Simulation summary

According to vdW-DF2, Nb4Pt (space group Fmmm) (using the Nb4Ni cell parameters) has a calculated bandgap energy of 0.0 eV.

At the PBEsol level, ZnHgGe2O6 (space group R3) (remark: doubtful) shows a low-frequency dielectric constant of 22.

At the LDA level, tetragonal CuO2Sr (+2.25% [100] uniaxial strain, lateral dimensions fixed) shows a density of electronic states g(E) within roughly 0.2 eV on either side of the Fermi level of 0.189 states/eV per atom and an average electron speed at the Fermi level of 6.495 10⁵ m/s.

According to PBEsol, Ag5BiF8 (space group C2/m) has a bulk modulus of 34 GPa.